tetragonal Mn3Pt2 (P4/mmm), -1% [100] uniaxial strain
functional: r2SCAN
remark: not the ground state; doubtful
lowest optical phonon at the zone centre (negative if imaginary): 51.08 cm⁻¹

HgBr3 (C2)
functional: PBEsol
lowest optical phonon at the zone centre (negative if imaginary): 13.83 cm⁻¹
mean electronic relative permittivity: 4.433
long-wavelength refractive index (mean over directions): 2.106

cubic Co3Si (Pm-3m), ε_biax = +0.75% in the (111) plane
functional: PBEsol
remark: without LO-TO splitting
highest zone-center phonon: 347 cm⁻¹

hexagonal ZrNbAlC (P63mc)
functional: r2SCAN
phonon-limited resistivity at 300 K: 21.8 μΩ cm